With DFT (PBE), we obtain for the (1 0 0) surface of PdNiSn₂ (No. 31) (3.9 Å thick) a near-Fermi-level density of states (DOS, window half-width ≈ 0.2 eV) of 0.790 states/eV per atom.
Calculations on InI (Cmcm) with r2SCAN+D4 (remark: doubtful: it includes the strain energy of another functional's geometry) yield a formation enthalpy of -0.7 eV per atom. In experiments on InI (Cmcm), the formation enthalpy is -116 kJ/mol (orthorhombic).
Calculations on neutral interstitial Ti in Ba₂SnTiO₆ (No. 38) (30-atom cell, μ_i = μ_i(pure element)) with DFT (PBEsol) (remark: doubtful: it includes the strain energy of another functional's geometry) yield a defect formation enthalpy ΔH_f of 2.7 eV.
With DFT-LDA, we obtain for the (1 0 0) surface of BSbO₄ (No. 82) (4.8 Å thick) (remark: doubtful: it includes the strain energy of another functional's geometry) a surface energy per unit area of 1.3 J m-2.